Calculated properties

We ran a mean-field microkinetic model on optB88-vdW//rev-vdW-DF2 (worse than guessing on published processes) on thermal ALD of Rh on Rh(100) from Rh(hfac)(CO)2, then H2O (doses: 10 Pa for 2 s then 100 Pa for 10 s, with 5 s purges, hfac: hexafluoroacetylacetonate) (remark: this model missed its lab check; the model has no sink for the precursor's carbon, so any that stays limits growth; saturation is unsure, as dense layers rebuild the surface; no growth of Rh, with solid C favoured; that may be false, as this functional puts deposition too far uphill) and found that its net Rh atom uptake per ALD cycle at 100 °C is 0.028 atoms/nm².